When Sn on Hf's site next to W on Hf's site in monoclinic HfO2 (P21/c) (charge +1, spin 1/2, about C1 symmetry, nucleus: Hf with 7 O at 2.03 to 2.23 Å, 3.43 Å from the atom with the most spin) is calculated with HSE06 hybrid DFT (remark: hardly checked against measurements for such a metal; the isotropic part lacks core polarization), the ¹⁷⁷Hf Fermi contact hyperfine interaction is 26.0 MHz and the ¹⁷⁷Hf dipolar HFC A_dip (A∥ = A_iso + 2A_dip) is 0.98 MHz. When the (O(N) + Hf(Si)) complex in β-silicon nitride (charge 0, spin 1/2, on the N site with 3 Si at a mean 1.73 Å, about Cs symmetry, nucleus: Hf with 4 N at 1.99 to 2.61 Å and 1 O at 2.08 Å, part of the defect and with the most spin) is calculated with PBEsol on HSE06 geometries (remark: hardly checked against measurements for such a metal; this charge is never the stable one; the orbital term is left out, and may be large; the isotropic part lacks core polarization), the ¹⁷⁷Hf Fermi contact hyperfine interaction is 13.7 MHz and the ¹⁷⁷Hf dipolar HFC A_dip (A∥ = A_iso + 2A_dip) is 13.1 MHz.